DFT results

We ran DFT (LDA) on corundum-type indium(III) oxide (space group R-3c) (shear strain of +1.5% between the [1-100] and [0001] directions) and found that its electron band mass is 0.15 m_0. In the lab, unstrained In2O3 (Ia-3) shows an electron mass of 0.3 m_e (density-of-states).

We ran DFT-PBEsol on orthorhombic MgZnSn4O10 (space group Amm2) and found that its electron band mass is 0.23 m_0.

When tetragonal AgCuCl2 (space group P4/mmm) is calculated with AM05, the electron band mass is 0.27 m_0.

We ran DFT-PBEsol on SrCaZr2O6 (space group P4/mmm) and found that its electron band mass is 0.50 m_0.